- bare NiSi(010), in the setting Pnma, whose b is the shortest axis versus amorphous SiO2 with 4.1 OH per nm², initial uptake of MoCl5 after the inhibitor (dimethylamino)trimethylsilane (100 Pa; a layer with a one-molecule gap in each cell wherever it stays, which leaves NiSi(010) with none), gas-phase precursor at a pressure of 10 Pa: transition-state theory on optB88-vdW//r2SCAN+rVV10 (no better than guessing on published processes) (remark: r2SCAN+rVV10 missed its lab check on sticking probabilities; first steps on ideal surfaces, not a film's selectivity; one patch of a glass that a learned potential made; the slab has a lower form; this approach missed its lab check on selectivity; uptake on NiSi(010) may be too high) decimal log of the ratio of uptake rates on NiSi(010) and on SiO2 at 250 °C 5.6